Calculated properties

Crystal, Space group, System, experimental value, Functional, Remark, Result
Sn2VS6, "R-3, #148", -, -, r2SCAN, doubtful: it includes the strain energy of another functional's geometry, formation energy -0.59 eV/atom
MgSc3Pd12, P4/mmm, "neutral Sc vacancy (site 2 of 2), 32-atom cell", -, r2SCAN+D3(BJ), -, average DOS within approximately ±0.4 eV of the Fermi level 0.754 states/eV per atom
CuCsFr3Br3, "Amm2, #38", -, -, HSE06, -, formation energy -1.31 eV/atom
RuMoGe, "P-6m2, #187", "(11-20) surface, 8.4 Å film", -, HSEsol+SOC, -, workfunction 4.65 eV
Cd3ZnHg2S2Se4, "P1, #1", -, -, HSE06, -, formation energy -0.63 eV/atom
CuBiBaS3, "Cmcm, #63", -, -, HSE06, -, lowest photon energy hν with α ≥ 10 μm⁻¹ 2.954 eV; R(589 nm) 24.81 %; real part of the complex refractive index at 589 nm 2.985; k (589 nm) 0.000; real part of the complex refractive index at 193 nm 1.940; k (193 nm) 2.348
AgAu3La2Si4, "P-4m2, #115", "neutral O_i center, 30-atom cell", -, r2SCAN, -, greatest distance moved by any host atom 0.509 angstrom
GaZnAu2Sr, "I-4m2, #119", "In_Ga center, 1 in 5", -, PBEsol, -, substitution energy E_sub 0.18 eV
PdTi, "P2_1/m, #11", "(010) surface, 11.3 Å film", -, r2SCAN, -, average DOS within approximately ±0.2 eV of the Fermi level 1.234 states/eV per atom
Tl3In2I5, C2/m, "neutral I interstitial, 30-atom cell", -, r2SCAN, -, greatest distance moved by any host atom 1.849 angstrom
SrNi2Sb2, P4/nmm, -, -, r2SCAN, -, average DOS within approximately ±0.2 eV of the Fermi level 0.599 states/eV per atom
Pd4La2Ge3As, "P4mm, #99", "neutral As_Ge center (site 3 of 3), 30-atom cell", -, optB88-vdW, -, average DOS within approximately ±0.4 eV of the Fermi level 0.475 states/eV per atom
ScCo4Sn2Ge4, I-42m, "(001) surface, 4.1 Å film", -, r2SCAN+rVV10, -, surface energy 1.76 J m-2
ScNbC2, P63/mmc, "(11-20) surface, 4.8 Å film", -, r2SCAN, -, workfunction 3.43 eV
ZnBeTe2, "P3m1, #156", -, -, HSE12s, -, electron effective mass m* 0.36 m_e
CuAg4, "Cmcm, #63", "(001) surface, 6.0 Å film", -, HSE06, doubtful: it includes the strain energy of another functional's geometry, surface energy 0.90 J m-2
cadmium stannate, "Pbam, #55", "Si_Cd center, 1 in 8", -, LDA, doubtful: it includes the strain energy of another functional's geometry, substitution energy E_sub -0.22 eV
Zn2Sc, "P6_3/mmc, #194", "(10-10) surface, 9.0 Å film", -, r2SCAN+rVV10, -, workfunction 3.52 eV
ordered NiSe0.5S1.5, -, "P_Se center in a sheet, 1 in 6", -, r2SCAN, -, lattice parameter a 6.666 angstrom; separation of the outermost nuclei along the surface normal 2.842 angstrom; mean distance between the dopant and its 3 nearest neighbours 2.236 angstrom; relative change in area per atom -1.196 %
Ti5Ge, Cmmm, "(010) surface, 19.1 Å film", -, r2SCAN, -, mean distance to the closest neighbouring atom 2.753 angstrom; slab thickness between the outermost nuclei 16.93 angstrom; minimum interatomic distance 2.753 angstrom
K2WO3S, P-1, "Ta substituting for W, 1 in 4", -, r2SCAN+rVV10, -, total magnetic moment per cell 1 Bohr magnetons; maximum site-projected spin moment 0.434 Bohr magnetons
tantalum diboride, "I4_1/amd, #141", "(100) surface, 6.4 Å film", TaB2 (P6/mmm): work function = 4.06 eV (extrapolated to 0 K from linear high-temperature dependence), HISS, -, workfunction 5.40 eV
PbPtAsO6, "P312, #149", -, -, PBEsol, -, average DOS within approximately ±0.4 eV of the Fermi level 0.396 states/eV per atom
InCrHf2, "P4/mmm, #123", "(110) surface, 4.6 Å film", -, PBEsol+DMFT, -, long-time d-shell moment in the paramagnet (maximum over sites) 0.896 Bohr magnetons; max. d-shell μ_inst 2.213 Bohr magnetons; m*/m_band 1.371